Simulation summary

## TiNiCuIn (space group F-43m, #216)
HSE06 hybrid DFT results
density of states within about 0.2 eV of the Fermi energy: 0.335 states/eV per atom
mean magnitude of the group velocity on the Fermi surface: 4.503 10⁵ m/s
Voigt–Reuss–Hill shear modulus: 54.19 GPa
E<sub>Hill</sub>: 144.6 GPa
elastic stiffness constant C<sub>11</sub>: 183.8 GPa
elastic stiffness constant C<sub>12</sub>: 126.0 GPa

## MoCoRh<sub>5</sub>Ge (space group Pmmm, #47)
PET-OMat-S (machine-learned potential) results
atomic volume: 13.8 Å3/atom

## BaTiIrIn (space group F-43m)
DFT (PBEsol) results
remark: doubtful
mass per unit volume: 9.910 g/cc

## Ba<sub>7</sub>CaO<sub>8</sub> (space group P-6m2, #187)
PET-OMat-S+D3(BJ) (machine-learned potential) results
remark: doubtful: the cell and its end members may not have kept one structure
formation energy referenced to the P63/mmc phases of BaO and CaO: 49.83 meV per atom

## K2PtS2 (space group Cmc21)
DD-r2SCANH results
calculated lowest direct band-gap energy E<sub>dir</sub>: 3.472 eV

## In<sub>3</sub>P<sub>2</sub>As (space group P-3m1, #164), -1% uniaxial strain along [0001]
r2SCAN meta-GGA results
mean lateral strain ε<sub>lat</sub>: 0.307 %

## Mn<sub>3</sub>Co<sub>4</sub>Ge<sub>2</sub> (space group P-3m1, #164)
DFT (PBEsol) results
elastic stiffness constant C<sub>13</sub>: 102.5 GPa
elastic stiffness constant C<sub>33</sub>: 384.5 GPa
elastic stiffness constant C<sub>44</sub>: 77.31 GPa
largest on-site spin moment: 2.962 μ_B
Poisson's ratio (Voigt–Reuss–Hill average): 0.308
polycrystalline longitudinal elastic wave velocity v<sub>l</sub>: 6.063 km/s

## In<sub>2</sub>AlAs<sub>3</sub> (space group Cm, #8)
DFT (PBEsol) results
density of states within about 0.2 eV of the Fermi energy: 0.387 states/eV per atom

## MnFeInGa (space group Pmmm), -2% biaxial strain in the (010) plane
DFT (PBEsol) results
density of states within about 0.2 eV of the Fermi energy: 0.681 states/eV per atom
mean magnitude of the group velocity on the Fermi surface: 3.610 10⁵ m/s
spin polarization around the Fermi energy: -49.11 %
largest on-site spin moment: 2.782 μ_B
strain energy: 8.546 meV per atom
half-trace of the in-plane stress tensor (compression negative): -5.296 GPa

## Cs<sub>4</sub>Cu<sub>4</sub>Te<sub>3</sub>Se (space group Cm, #8), -3% uniaxial strain along [100]
PBEsol+D3 results
atomic volume: 37.3 Å3/atom

## LaRu<sub>2</sub>Si<sub>2</sub>N (space group I4/mmm, #139)
HISS+SOC results
atomic volume: 15.7 Å3/atom

## Mg<sub>2</sub>PbSe<sub>4</sub> (space group I-42m, #121)
DFT-LDA results
remark: doubtful: the gap is so narrow that the bands may be inverted
directionally averaged hole effective mass (harmonic mean): 0.160 m₀